First-principles data

BaCaLaNbO6 [Cm, no. 8] | HSE (remark: doubtful: it includes the strain energy of another functional's geometry) | energy of mixing from Ba2LaNbO6 and Ca2LaNbO6 in the C2/m structure 15.48 meV/atom